First-principles data

[DFT (r2SCAN)] tetragonal NiSbZn (P4/nmm): formation enthalpy = -0.19 eV atom⁻¹
[DFT (r2SCAN)] monoclinic O17V2W4 (C2/m): formation enthalpy = -2.22 eV atom⁻¹
[DFT (r2SCAN)] NiPt3 (R-3m): formation enthalpy = -0.09 eV atom⁻¹
[r²SCAN+rVV10] Zn4Te3Se (P-43m): formation enthalpy = -0.59 eV atom⁻¹
[r²SCAN+rVV10] beta-selenium dioxide: formation enthalpy = -0.75 eV atom⁻¹; vs expt.: SeO2 (P42/mbc): formation enthalpy = -230 kJ/mol (298 K)
[DFT (r2SCAN)] tetragonal CrO6SbSn (P4_2nm): formation enthalpy = -1.93 eV atom⁻¹
[DFT (r2SCAN)] Ta3V14S32 (P-3m1): formation enthalpy = -1.10 eV atom⁻¹
[r²SCAN+rVV10] LiGaTe2 (P41212): formation enthalpy = -0.66 eV atom⁻¹
[DFT (r2SCAN)] Li7V8B18F2 (P-3m1): formation enthalpy = -0.91 eV atom⁻¹
[DFT (r2SCAN)] HfHgAl (P2/m): formation enthalpy = -0.16 eV atom⁻¹
[DFT (r2SCAN)] LaPt12Cu21Zn2 (R-3): formation enthalpy = -0.20 eV atom⁻¹
[r²SCAN+rVV10] trigonal AsCs4O3 (P-3m1): formation enthalpy = -1.48 eV atom⁻¹